Calculated properties

| Compound | Functional | Work of separation [J m-2] | Shortest nearest-neighbour distance across the interface [Å] | Φ(ThN) − Φ(TiSi2) [eV] |
|---|---|---|---|---|
| Fm-3m ThN(100) on Cmcm TiSi2(010) | r2SCAN+rVV10 | 3.73 | 3.14 | -2.68 |